Simulation summary

GeSi3 (Pmn2_1, No. 31) by GFN1-xTB (tight binding) -> volume 22.5 Å³/atom
AsBiCs2LiNa3 (Pm, No. 6) by HSE06 hybrid DFT (remark: doubtful: two programs disagree under PBEsol; without LO-TO splitting) -> top optical phonon 277 cm-1
AlGa3PSb3 (Cm, No. 8), +2% (010) biaxial strain by DFT (PBEsol) -> lowest optical phonon at the zone centre (negative if imaginary) 47.82 cm⁻¹
Co3NiRu4 (Im-3m, No. 229) by DFT-LDA -> computed band gap 0.00 eV